Calculated properties

r2SCAN predicts that a substitutional B impurity at the N site (BN) in CaCo2Si2N (space group I4/mmm) (site fraction 1/5) has a substitution energy of 3.34 eV.
BEEF-vdW predicts that a substitutional Si impurity at the In site (SiIn) (4-fold site) in In3O4 (space group I41/amd) (site fraction 1/12) (remark: doubtful: it includes the strain energy of another functional's geometry) has a substitution energy of -1.15 eV.
AM05 predicts that Cu substituting for Pt in WRhPtNi (space group I-4m2) (1 in 8) (remark: doubtful: it includes the strain energy of another functional's geometry) has a substitution energy of 1.08 eV.
r2SCAN predicts that a substitutional Cl impurity at the Se site (ClSe) in Sc4BiTe2Se (space group P2/m) (site fraction 1/4) has a substitution energy of 1.22 eV.
r2SCAN predicts that a substitutional Zn impurity at the Li site (ZnLi) (site 2 of 2) in wurtz-kesterite Li2CoSnS4 (site fraction 1/8) has a substitution energy of 1.56 eV.
HSE06 predicts that a substitutional Ru impurity at the Mg site (RuMg) (4-fold site) in Mg2SiO4 (space group Cmc21) (site fraction 1/12) has a substitution energy of 5.60 eV.
LDA gives a substitutional Ge impurity at the As site (GeAs) (next to 3 Hf and 3 Y) in Y5Hf3As8 (space group R-3m) (site fraction 1/16) (remark: doubtful: it includes the strain energy of another functional's geometry) a substitution energy of 0.94 eV.
PET-OMat-S (machine-learned potential) gives a substitutional Cu impurity at the Au site (CuAu) (6-fold site) in Ba2Pt5Au5 (space group Pmmm) (site fraction 1/10) a substitution energy of 0.18 eV.
PBEsol gives a substitutional Sn impurity at the Ga site (SnGa) in Ba2RuIrGa6 (space group Fm-3m) (site fraction 1/24) (remark: doubtful) a substitution energy of 0.23 eV.
PBEsol predicts that a substitutional Ge impurity at the Sb site (Ge_Sb) in A15 V3Sb (site fraction 1/8) has a substitution energy of -0.40 eV.
WC gives Cu substituting for Au in hcp Au (space group P63/mmc) (1 in 36) (remark: doubtful: it includes the strain energy of another functional's geometry) a substitution energy of 0.07 eV.
PET-OMAD-S+D3(BJ) (machine-learned potential) predicts that a substitutional Ti impurity at the Sn site (TiSn) in HfSnPtS6 (space group P3m1) (site fraction 1/4) (remark: doubtful: it relaxed to a cell whose proportions differ from the given one's by over 8%) has a substitution energy of -2.20 eV.
r2SCAN predicts that a substitutional Si impurity at the As site (SiAs) (site 3 of 5) in In6Ga2As5Sb3 (space group Pm) (site fraction 1/10) has a substitution energy of 1.42 eV.
PBEsol gives a substitutional Hg impurity at the Al site (HgAl) (5-fold site) in CaPt4Al6 (space group P-6m2) (site fraction 1/18) a substitution energy of 1.69 eV.
HSE06 gives Ba substituting for Sr (site 1 of 2) in Sr6S5Se (space group C2/m) (1 in 24) a substitution energy of 0.16 eV.
SCAN+rVV10 gives Rb substituting for Sr (8-fold site) in β-Sr2SiO4 (space group P21/c) (1 in 8) (remark: doubtful: it includes the strain energy of another functional's geometry) a substitution energy of 5.58 eV.
BEEF-vdW gives Ni substituting for Pd (next to 4 Hf and 8 Pd) in HfPd6Al (space group P4/mmm) (1 in 24) (remark: doubtful: it includes the strain energy of another functional's geometry) a substitution energy of 0.52 eV.
BEEF-vdW predicts that a substitutional Ta impurity at the Ti site (TaTi) (site 1 of 7) in Ti13Nb3 (space group Amm2) (site fraction 1/26) (remark: doubtful: it includes the strain energy of another functional's geometry) has a substitution energy of 0.09 eV.
HSE06 predicts that a substitutional Zn impurity at the Ga site (ZnGa) (next to 1 Fe and 10 Ga) in MnFeGa12 (space group Amm2) (site fraction 1/24) (remark: doubtful: it includes the strain energy of another functional's geometry) has a substitution energy of -0.34 eV.
r2SCAN gives a substitutional Bi impurity at the W site (BiW) in NbWMo6 (space group P4/mmm) (site fraction 1/4) (remark: doubtful: it includes the strain energy of another functional's geometry) a substitution energy of 2.38 eV.
r2SCAN gives Zn substituting for Pd in Sc4RhPd2In (space group R-3m) (1 in 8) a substitution energy of 0.96 eV.
MS0 predicts that a substitutional Pd impurity at the Sn site (PdSn) in stannite Cu2ZnSnS4 (site fraction 1/4) (remark: doubtful: it includes the strain energy of another functional's geometry) has a substitution energy of 1.55 eV.
HSE06 predicts that Fe substituting for Ru (site 2 of 2) in Ru2Si (space group Pnma) (1 in 16) (remark: doubtful: it includes the strain energy of another functional's geometry) has a substitution energy of 0.68 eV.
r2SCAN predicts that a substitutional As impurity at the Si site (AsSi) (5-fold site) in Y2NbIr4Si3 (space group P-4m2) (site fraction 1/12) has a substitution energy of 0.84 eV.